Simulation summary

Formula, Symmetry, System, Method, Remark, Magnetic moment per atom [μB/atom], measured
CsCl-type FeRh, -, -, r²SCAN, -, 2.2, "saturation moment per atom 1.85 μB (CsCl-type, polycrystal, 52.0 at.% Rh; high-temperature ferromagnetic phase, extrapolated to 0 K, magnetization)"
FeSi (iron silicide), -, "(001)-oriented film, approximately 9 Å thick, with Ru on the outermost Fe sites", PBEsol, -, 0.1, -
Eu-Mg-Bi compound EuMg2Bi2, P-3m1, "(0001) face, 15.3 Å thick layer", PBEsol, -, 1.4, -
Heusler VMn2Al, Fm-3m, "(110) surface, 10.1 Å film", PBE, doubtful, 0.7, -
LiCu2F5 (lithium copper fluoride), Cmcm, "(001) face, 14.6 Å thick layer", HSE06, -, 0.2, -
Ti3O5, Cmcm, -, PBEsol, -, 0.2, -
MnPtS4 (manganese platinum sulfide), P2/m, "freestanding sheet, 1-layer", rev-vdW-DF2, -, 0.5, -
ilmenite TiFeO3, R-3, -, PBEsol, -, 0.8, -